NbSiSe [No. 129] was studied in r2SCAN+D3(BJ), where its a equals 3.420 Å and its length of lattice vector c equals 9.341 Å.
Within r2SCAN+D3(BJ), CdI2-type silicon disulfide is found to have an a of 3.272 Å and a length of lattice vector c of 5.833 Å.